Relaxed structures from a DFT study of these cases:
- the reaction Ti(tfac)2* + Htfac(g) → Ti(tfac)3* + H* (on O) (tfac = trifluoroacetylacetonate) at a top Ti atom (originally bonded to 5 O) on bare anatase TiO2(101)
- a top Ti atom (originally bonded to 5 O) carrying 2 tfac (the surface has 2 H on its O atoms; tfac = trifluoroacetylacetonate) on bare anatase TiO2(101)
- a top Ti atom (originally bonded to 5 O) carrying 3 tfac (the surface has 3 H on its O atoms; tfac = trifluoroacetylacetonate) on bare anatase TiO2(101)

They can include metastable forms and reference structures, such as a clean host or a free molecule. Learned potentials proposed many of the starting structures, and made any amorphous part.

A slab (C15F9H15O134Ti64), relaxed in r2SCAN+rVV10 with the first 48 atoms held:
237
Lattice="12.7285 0 0 -3.7716 12.1569 0 0 0 32.5" pbc="T T F"
O 11.499 0.903 6
O 6.255 2.423 6
O 1.01 3.942 6
O 8.494 5.462 6
O 3.249 6.982 6
O -1.995 8.501 6
O 5.488 10.021 6
O 0.244 11.54 6
O 8.688 0.63 6.66
O 3.443 2.15 6.66
O 10.927 3.67 6.66
O 5.682 5.189 6.66
O 0.438 6.709 6.66
O 7.922 8.229 6.66
O 2.677 9.748 6.66
O -2.568 11.268 6.66
Ti 2.732 0.33 6.878
Ti 10.216 1.849 6.878
Ti 4.971 3.369 6.878
Ti -0.273 4.889 6.878
Ti 7.211 6.408 6.878
Ti 1.966 7.928 6.878
Ti 9.45 9.448 6.878
Ti 4.205 10.967 6.878
Ti 12.449 0.203 7.408
O 1.151 1.494 7.402
Ti 7.205 1.722 7.408
O 8.635 3.014 7.402
Ti 1.96 3.242 7.408
O 3.39 4.533 7.402
Ti 9.444 4.762 7.408
O -1.854 6.053 7.402
Ti 4.199 6.281 7.408
O 5.63 7.573 7.402
Ti -1.045 7.801 7.408
O 0.385 9.092 7.402
Ti 6.439 9.32 7.408
O 7.869 10.612 7.402
Ti 1.194 10.84 7.408
O 2.624 12.132 7.402
O 10.98 1.286 8.378
O 5.735 2.806 8.378
O 0.491 4.326 8.378
O 7.974 5.845 8.378
O 2.73 7.365 8.378
O -2.515 8.884 8.378
O 4.969 10.404 8.378
O -0.276 11.924 8.378
O 7.549 1.47 9.448
O 2.304 2.988 9.445
O 9.786 4.511 9.445
O 4.543 6.03 9.448
O -0.703 7.549 9.452
O 6.784 9.069 9.451
O 1.538 10.588 9.458
O -3.703 12.103 9.457
Ti 11.4 0.977 10.319
Ti 6.142 2.506 10.32
Ti 0.896 4.026 10.32
Ti 8.379 5.549 10.32
Ti 3.133 7.07 10.321
Ti -2.11 8.586 10.32
Ti 5.374 10.107 10.324
Ti 0.132 11.621 10.324
O 4.701 1.222 10.377
O -0.542 2.74 10.381
O 6.937 4.266 10.378
O 1.694 5.785 10.382
O 9.175 7.306 10.38
O 3.929 8.827 10.381
O -1.309 10.34 10.383
O 6.177 11.86 10.384
O 2.375 0.591 10.93
O 9.859 2.113 10.919
O 4.612 3.632 10.928
O -0.631 5.15 10.921
O 6.853 6.673 10.935
O 1.608 8.192 10.934
O 9.093 9.711 10.937
O 3.849 11.232 10.935
Ti 8.436 0.824 10.987
Ti 3.187 2.338 10.979
Ti 10.668 3.855 10.98
Ti 5.423 5.38 10.983
Ti 0.18 6.896 10.99
Ti 7.661 8.421 10.989
Ti 2.421 9.94 11
Ti -2.816 11.452 11.016
O 6.996 1.877 11.843
O 1.757 3.392 11.839
O 9.234 4.918 11.84
O 3.995 6.444 11.842
O -1.257 7.962 11.849
O 6.225 9.471 11.846
O 12.251 0.354 11.851
O 0.978 10.994 11.858
O 8.779 0.581 12.95
O 3.527 2.073 12.947
O 11.003 3.612 12.94
O 0.507 6.644 12.949
O 5.757 5.126 12.952
O 8.007 8.18 12.963
O 2.755 9.691 12.967
O -2.464 11.196 12.984
Ti 12.615 0.091 13.807
Ti 7.338 1.624 13.805
Ti 2.093 3.134 13.802
Ti 9.569 4.669 13.802
Ti 4.321 6.176 13.806
Ti -0.92 7.712 13.802
Ti 6.581 9.244 13.817
Ti 1.33 10.737 13.814
O 5.911 0.327 13.869
O 0.673 1.845 13.869
O 8.14 3.378 13.869
O 2.905 4.884 13.862
O 10.377 6.421 13.878
O 5.145 7.933 13.894
O -0.095 9.449 13.894
O 7.394 10.976 13.869
O 11.076 1.226 14.408
O 5.822 2.74 14.413
O 0.577 4.256 14.382
O 8.052 5.786 14.406
O 2.809 7.293 14.393
O 5.063 10.351 14.407
Ti 4.383 1.456 14.47
Ti -0.869 2.975 14.458
Ti 6.614 4.5 14.473
Ti 1.376 6.007 14.469
Ti 8.853 7.543 14.484
O -2.423 8.818 14.454
Ti 3.648 9.038 14.479
O -0.177 11.85 14.457
Ti 5.868 12.11 14.476
Ti -1.608 10.564 14.572
O 8.216 0.975 15.34
O 2.981 2.495 15.34
O 10.45 4.012 15.33
O 5.197 5.544 15.349
O -0.028 7.064 15.34
O 7.436 8.601 15.362
O 2.224 10.09 15.378
O -3.034 11.615 15.366
O 4.809 1.175 16.419
O -0.444 2.714 16.398
O 7.004 4.225 16.418
O 1.746 5.691 16.405
O 9.188 7.231 16.425
O 3.98 8.76 16.429
O 6.279 11.824 16.419
O -1.222 10.267 16.515
H 4.707 8.207 16.76
O -1.163 5.521 17.346
Ti 0.267 6.827 17.343
Ti 2.548 9.823 17.33
Ti 8.563 0.727 17.377
O 1.905 0.97 17.371
Ti 3.35 2.25 17.377
O 9.355 2.489 17.356
Ti 10.792 3.765 17.374
O 4.088 4.015 17.372
Ti 5.563 5.357 17.386
O 6.33 7.046 17.363
Ti 7.703 8.281 17.406
O 1.145 8.548 17.431
O 8.587 10.095 17.429
Ti -2.668 11.342 17.377
O 3.374 11.585 17.393
Ti 5.574 0.595 17.911
Ti 0.319 2.13 17.888
Ti 7.778 3.642 17.901
Ti 2.441 5.082 17.927
Ti 9.995 6.67 17.894
Ti 7.099 11.347 17.931
O 12.353 0.356 18.119
O 7.085 1.823 18.148
O -1.225 7.89 18.083
Ti -0.441 9.73 18.144
O 1.092 10.94 18.121
O 1.835 3.303 18.202
O 9.307 4.846 18.16
O 3.984 6.224 18.326
O 6.409 9.538 18.33
H 5.46 9.399 18.499
H 3.918 7.137 18.639
O 9.518 0.079 18.792
O 4.295 1.549 18.796
O 11.749 3.073 18.776
O 6.508 4.607 18.792
O 1.164 6.076 18.768
O 8.701 7.591 18.812
O 3.527 9.276 18.913
O -1.776 10.751 18.86
O 0.039 9.158 20.091
H -2.629 8.537 20.437
H 6.855 5.912 20.502
F 7.983 11.375 20.522
Ti 3.571 9.185 20.686
H 0.023 11.879 20.718
O 2.236 7.817 20.775
O 4.926 7.741 20.855
F 2.665 5.112 21.026
C -0.561 8.474 20.958
O 5.138 10.356 21.047
O 2.411 10.762 20.962
H 4.952 0.929 21.217
C -1.986 8.786 21.289
C 1.407 7.089 21.406
C 6.086 7.667 21.374
H -2.092 9.863 21.434
C 6.677 6.315 21.505
C 6.289 10.07 21.496
C 4.415 0.042 21.56
C 0.082 7.382 21.609
C 7.23 11.265 21.652
F 10.359 0.249 21.83
C 6.797 8.816 21.758
C 1.609 11.118 21.894
H 5.953 5.65 21.979
C 2.02 5.805 21.981
H 7.61 6.329 22.065
H -0.505 6.725 22.233
H -2.322 8.246 22.172
H 7.796 8.718 22.152
H 3.784 0.303 22.407
F 1.106 4.999 22.528
F 8.093 11.096 22.666
O 3.433 9.066 22.783
F 2.926 6.106 22.925
C 1.625 10.547 23.172
C 2.562 9.585 23.526
H 0.933 10.908 23.916
F 1.779 7.916 24.987
C 2.535 9.031 24.958
F 3.757 8.71 25.38
F 2.004 9.898 25.833
